Calculated properties

Crystal, Symmetry, Theory, Result
YSc3Ga2, Immm, DFT (r2SCAN), net spin moment 0.2 μ_B/atom
Ba3Mn2RuO9, R3m, r2SCAN+U, mh* (ab plane) 8.0 m₀; hole eff. mass (c direction) 8.4 m₀
Na2CuHgF6, P21/c, DFT (r2SCAN), V/N 13 Å³ per atom
Ca2Ru2As2N, C2/m, DFT (r2SCAN), nearest-neighbour Ru–N distance 1.87 Å; nearest-neighbour Ru–As distance 2.44 Å; nearest-neighbour Ca–N distance 2.61 Å
ordered Mg0.2Zn0.8Rh, P4/mmm, DFT (r2SCAN), volume-specific absorption cross-section σ_abs/V of a small sphere in H₂O (400–700 nm) 21 μm²/μm³; volume-specific absorption cross-section σ_abs/V of a small sphere in H₂O (700–1350 nm) 6.4 μm²/μm³
CoTeSe, P3m1, r2SCAN+rVV10, B0 58 GPa
BaPdP, P213, DFT (r2SCAN), Ba 5d PDOS at EF (states/eV/Ba atom) 0.24; Pd 4d PDOS at EF (states/eV/Pd atom) 0.25; P 3p PDOS at EF (states/eV/P atom) 0.36
YVS3, Pnma, DFT (r2SCAN), effective density of states in the valence band at 300 K 3.9e+20 cm^-3; VB1–VB2 splitting in the spin channel of the VBM 0.00 eV; ΔE to VB top of opposite spin 0.50 eV
Li2MnNpCl8, P2/m, r2SCAN+U+rVV10, absolute value of the spin moment μS at the Mn site (SOC included) 4.44 Bohr magnetons; absolute value of the spin moment μS at the Np site (SOC included) 2.70 Bohr magnetons
Bi3O3(AsO4), R3m, DFT (r2SCAN), ΔE(VB1–VB2) 0.00 eV
YNiAs, P-6m2, DFT (r2SCAN), electron occupation of the 4p subshell per arsenic atom 4.0; occupied As 4p band center relative to the Fermi level -3.75 eV
La2YNi2, P4/mbm, DFT (r2SCAN), EFG Vzz (La) 8.50 ×10²¹ V/m²; η of the EFG at La 0.24; size of the La NMR quadrupolar coupling CQ 42.3 MHz; highest nuclear quadrupole resonance frequency of lanthanum 9.02 MHz; EFG Vzz (Y) 2.00 ×10²¹ V/m²; η of the EFG at Y 0.00